{"compound": "orthorhombic Sn4RhLa2", "space_group": "#38", "method": "DFT-PBEsol", "elastic Debye temperature [K]": 234.3}
{"compound": "orthorhombic ordered Al0.6Ga0.4P", "space_group": "#44", "method": "DFT-PBEsol", "elastic Debye temperature [K]": 482.1}
{"compound": "orthorhombic Ca3BaSr2N2Sb2", "space_group": "#69", "method": "vdW-DF2", "elastic Debye temperature [K]": 320.0}
{"compound": "monoclinic Ga4InPN3Sb", "space_group": "#8", "method": "PET-OMat-S (machine-learned potential)", "elastic Debye temperature [K]": 345.0}
{"compound": "rhombohedral BiCs6SbTe6", "space_group": "#160", "method": "MACE-MPA-0+D3(BJ) (machine-learned potential)", "elastic Debye temperature [K]": 106.4}
{"compound": "rhombohedral Bi2AuTe", "space_group": "#166", "method": "DFT-PBEsol", "remark": "doubtful: it relaxed to a cell whose proportions differ from the given one's by over 8%", "elastic Debye temperature [K]": 127.9}
{"compound": "ZnInPO", "space_group": "Pmc21", "method": "SevenNet-l3i5 (machine-learned potential)", "elastic Debye temperature [K]": 275.3}
{"compound": "monoclinic Mo5Nb", "space_group": "#12", "method": "DFT-PBEsol", "elastic Debye temperature [K]": 447.6}
{"compound": "monoclinic Hf6C3O2", "space_group": "#12", "method": "DFT-PBEsol", "elastic Debye temperature [K]": 435.5}
{"compound": "orthorhombic CoPS", "space_group": "#29", "method": "DFT (r2SCAN)", "elastic Debye temperature [K]": 719.6}
{"compound": "monoclinic ZrMgK2Se4", "space_group": "#10", "method": "DFT (r2SCAN)", "elastic Debye temperature [K]": 280.4}
{"compound": "orthorhombic GaIn2Sb3", "space_group": "#44", "method": "PET-OMat-S (machine-learned potential)", "elastic Debye temperature [K]": 193.5}
{"compound": "monoclinic Ge5Si", "space_group": "#4", "method": "PET-OMAD-S (machine-learned potential)", "elastic Debye temperature [K]": 311.7}
{"compound": "orthorhombic PtZr2Si2", "space_group": "#71", "method": "DFT-PBEsol", "elastic Debye temperature [K]": 449.8}
{"compound": "orthorhombic ordered Ga0.5Al0.5Sb", "space_group": "#29", "method": "PET-OMat-S (machine-learned potential)", "elastic Debye temperature [K]": 249.7}
{"compound": "monoclinic AlGaPSb", "space_group": "#8", "method": "MACE-MPA-0 (machine-learned potential)", "elastic Debye temperature [K]": 322.5}
{"compound": "tetragonal NiCo4Rh2Ir", "space_group": "#139", "method": "MACE-MPA-0 (machine-learned potential)", "elastic Debye temperature [K]": 475.4}
{"compound": "monoclinic HgMg2Se3", "space_group": "#9", "method": "MACE-MPA-0+D3(BJ) (machine-learned potential)", "elastic Debye temperature [K]": 194.8}
{"compound": "tetragonal Al4NPAs2", "space_group": "#121", "method": "PET-MAD-S 1.6 (machine-learned potential)", "elastic Debye temperature [K]": 506.2}
{"compound": "monoclinic HfSi", "space_group": "#15", "method": "DFT (r2SCAN)", "elastic Debye temperature [K]": 408.9}
{"compound": "SrTeH2F4", "space_group": "P-1", "method": "SevenNet-0 (machine-learned potential)", "remark": "doubtful", "elastic Debye temperature [K]": 255.5}
{"compound": "monoclinic SnMg4Te2Se3", "space_group": "#8", "method": "PET-OMat-S (machine-learned potential)", "elastic Debye temperature [K]": 172.7}
{"compound": "cubic CoFe2Ge", "space_group": "#216", "method": "DFT-PBEsol", "elastic Debye temperature [K]": 464.4}
{"compound": "orthorhombic TiW2HfO8", "space_group": "#44", "method": "DFT-PBEsol", "elastic Debye temperature [K]": 488.4}
{"compound": "orthorhombic Ga4InN4Sb", "space_group": "#44", "method": "PET-OMat-S (machine-learned potential)", "elastic Debye temperature [K]": 426.6}
{"compound": "monoclinic PbNa2K2O4", "space_group": "#12", "method": "SevenNet-l3i5 (machine-learned potential)", "elastic Debye temperature [K]": 314.7}
{"compound": "orthorhombic In3P2Sb", "space_group": "#36", "method": "DFT-PBEsol", "elastic Debye temperature [K]": 245.8}
{"compound": "MgCu2SiSe4", "space_group": "I-42m", "method": "DFT-PBEsol", "elastic Debye temperature [K]": 270.0}
{"compound": "Nb4Pt", "space_group": "Fmmm", "method": "DFT-PBEsol", "elastic Debye temperature [K]": 301.1}
{"compound": "rhombohedral GaCuPdCa", "space_group": "#160", "method": "DFT-PBEsol", "elastic Debye temperature [K]": 269.5}
{"compound": "trigonal ZrHfC", "space_group": "#156", "method": "DFT-PBEsol", "elastic Debye temperature [K]": 332.9}
{"compound": "Ti2ZrNi4Si4", "space_group": "Immm", "method": "PET-OMat-S (machine-learned potential)", "elastic Debye temperature [K]": 558.0}